Task: estimate the PET-OMat-S+D3(BJ) (machine-learned potential) result for monoclinic HfZr2S3Se3 (Cm).
Answer: bulk modulus 41 GPa

Q: What does AM05 give for NbAuAl (P63/mmc)?
A: The volume is 16.4 Å³/atom.

Task: estimate the HSE result for orthorhombic Nb3W (Immm).
Answer: bulk modulus 211 GPa

Q: What does r²SCAN give for BaSr2AlO4F (I4/mcm) (-2.4% biaxial strain in the (110) plane)?
A: The hole mass (harmonic mean over directions) is 1.795 m_e, the energy relative to the unstrained cell is 11.71 meV/atom and the mean in-plane stress, positive in tension is -5.473 GPa.

Task: estimate the r²SCAN result for monoclinic PbGe3Si14C2 (Pm) (-1% equibiaxial strain in (100)).
Answer: lattice constant a 6.615 Å, lattice constant b 3.758 Å, lattice constant c 15.56 Å, density 3.651 g/cm³, mean distance to the nearest neighbour 2.234 Å and shortest distance from Ge to its first shell of neighbours 2.248 Å

Q: What does SevenNet-0+D3(BJ) (machine-learned potential) give for monoclinic SrTiAs2O8 (C2/c)?
A: The bulk modulus is 61 GPa.

Task: estimate the HSE result for tetragonal TaPd6Zn (P4/mmm).
Answer: elastic constant C33 246.4 GPa, elastic constant C44 105.2 GPa, Poisson's ratio (Hill average) 0.299, longitudinal speed of sound in a polycrystal 4.889 km/s, transverse speed of sound in a polycrystal 2.616 km/s and elastic Debye temperature 353.3 K

Q: What does GGA-PBEsol give for cubic MnIrCoGe (F-43m) (remark: without LO-TO splitting)?
A: The highest zone-center phonon frequency is 251 cm-1.